Computed values

low-density a-InGaZnO4 (ρ = 4.75 g/cm³), Zn atom (bonded to 4 O at 1.90 to 2.07 Å), melt-quench model no. 5, without defects
functional: LAK on r2SCAN geometries
remark: such values missed their lab check; a learned potential made the glass
nuclear quadrupole coupling constant C_Q of ⁶⁷Zn: -22.3 MHz